Computed values

When CdSe (hexagonal, P63mc) is measured, the density is 5.655 g/cm³ (single crystal, 298 K). Within DFT-r2SCAN, CdSe (space group P42/mnm) is found to have a crystal density of 5.240 g/cm3, an average distance from each atom to its closest neighbor of 2.629 angstrom, a cell length a of 7.448 angstrom, a c-axis length of 4.373 angstrom and a ⟨d⟩ from the Se site to its 4 NNs of 2.661 angstrom. Al3PtTa2 (space group P3m1, No. 156) was studied in DFT-r2SCAN, where its crystal density equals 10.74 g/cm3, its average distance from each atom to its closest neighbor equals 2.733 angstrom, its cell length a equals 2.903 angstrom, its c-axis length equals 13.51 angstrom and its ⟨d⟩ from the Ta site to its 12 NNs equals 2.931 angstrom.